With r²SCAN+rVV10, we obtain for the reaction Sc* + 3 F* + 2 Zn(C2H5)2(g) → Sc vacancy + ScF(C2H5)2(g) + 2 ZnF(C2H5)(g) at a top Sc atom (originally bonded to 5 F) on ScF3(100) at its fivefold site (1.62 nm² cell) (remark: this method missed its lab check on which materials etch; includes a rearrangement of the surface; the vacancy's form may be peculiar to r2SCAN+rVV10) a ΔE_rxn per atom removed (overall reaction) of 8.02 eV.
With rev-vdW-DF2//r²SCAN+rVV10, we obtain for the etch reaction 1/2 Al2O3(s) + 3 HCl(g) + 2 CH3CN(g) → AlCl3(CH3CN)2(g) + 1.5 H2O(g) of bulk solid phase of Al2O3 [R-3c] (remark: only r2SCAN+rVV10 has a lab check's verdict) a ΔE_rxn per atom removed (overall reaction) of -0.21 eV.